DFT results

According to ωB97M-V/SMD//B3LYP-D4 with no outer waters, aqueous-phase [Ce(CH₃O₃S)(H₂O)₈]2+ (tricapped trigonal prismatic, doublet, ligand bound by 1 sulfuryl O; ligand, in any protonation state: methanesulfonate) has a Wiberg bond order from Ce to the ligand's sulfuryl O of 0.33, a lowest Wiberg bond order from Ce to water of 0.28 and a highest Wiberg bond order from Ce to water of 0.30.